* cubic CdTe, Bi at the Cd position, charge +1, atom: Cd with 4 Te at 2.82 to 2.88 Å, 4.7 Å from the defect: r2SCAN meta-GGA Bader charge of Cd (ground state) 0.59 e, change in the Bader charge of Cd (from the perfect crystal) -0.01 e